r²SCAN molecular dynamics run on H/Si0.5Ge0.5(100)-(2×1) (1 H per dimer atom) + HCl (2.4 nm⁻²), recoil ejection of GeH2 from the surface, T = 0 K, supercell area 1.22 nm², one trajectory following a 5.174 eV outward normal recoil of the whole GeH2 species, with its Ge atom 3.11 Å deeper than the topmost atom and 2 Ge–Ge bonds to the surface finished: backward pull on the GeH2 unit 248.9 fs into the trajectory = 0.03 eV/Å, backward pull on the GeH2 unit 304.2 fs into the trajectory = 0.03 eV/Å, backward pull on the GeH2 unit 359.31 fs into the trajectory = 0.02 eV/Å